First-principles data

formula & symmetry & case & theory & remark & density of states within about 0.4 eV of the Fermi level [states/eV per atom] \\
\hline
intermetallic HfNi3Zn2 & P-3m1, trigonal & Cu_Zn (next to 3 Hf, 8 Ni and 3 Zn), 1 of 12 replaced & r²SCAN+rVV10 & - & 0.583 \\
9R-BaRuO3 & R-3m, rhombohedral & Hf_Ru (site 1 of 2), 1 of 6 replaced & r²SCAN+SOC & - & 0.549 \\
TaMoS3Se & R3m, rhombohedral & Se_S^{0} (site 2 of 3), calculated in a cell of 24 atoms & rVV10 & doubtful: the cells may differ in a second way, such as a distortion that only some of them made, so their differences needn't come from the stated change & 0.382 \\
intermetallic Zr3Rh2AuAl3 & P-62m, hexagonal & - & HSE06 & - & 0.265 \\